{"formula": "P-62m Yb3Si5(10-10) on Fm-3m TaN(100)", "xc": "r2SCAN+rVV10", "interfacial work of separation [J/m²]": 1.99, "shortest distance across the interface [Å]": 2.66, "contact potential across the interface [eV]": 1.19}
{"formula": "bismuth(011̄2)/Si₂CN₄(100) stack", "xc": "r2SCAN+rVV10", "remark": "this method failed a lab check: work of separation", "interfacial work of separation [J/m²]": 0.558}
{"formula": "molybdenum trioxide (100)/magnesium silicide (110) stack, lattice match 2", "xc": "r2SCAN+rVV10", "interfacial work of separation [J/m²]": 1.83, "shortest distance across the interface [Å]": 1.73, "interfacial dipole [eV]": 2.46}
{"formula": "Ta₂AlC(0001)/TiRu(110) stack", "xc": "r2SCAN+rVV10", "interfacial work of separation [J/m²]": 5.34, "shortest distance across the interface [Å]": 2.54, "contact potential across the interface [eV]": 0.549}
{"formula": "lanthanum hexaboride (111)/tellurium trioxide (101̄1) stack", "xc": "r2SCAN+rVV10", "remark": "this method failed a lab check: work of separation", "interfacial work of separation [J/m²]": 4.85}
{"formula": "BaCu₄S₃(010)/RuAl₂(101) stack", "xc": "r2SCAN+rVV10", "interfacial work of separation [J/m²]": 1.22, "shortest distance across the interface [Å]": 2.43, "interfacial dipole [eV]": -1.86}
{"formula": "rhombohedral molybdenum disulfide (0001)/palladium tetrafluoride (100) stack", "xc": "r2SCAN+rVV10", "interfacial work of separation [J/m²]": 0.706, "shortest distance across the interface [Å]": 2.65, "interfacial dipole [eV]": -4.46}
{"formula": "MgCu₂(100)/Ti₂AlN(0001) stack", "xc": "r2SCAN+rVV10", "interfacial work of separation [J/m²]": 3.61, "shortest distance across the interface [Å]": 2.42, "contact potential across the interface [eV]": -0.523}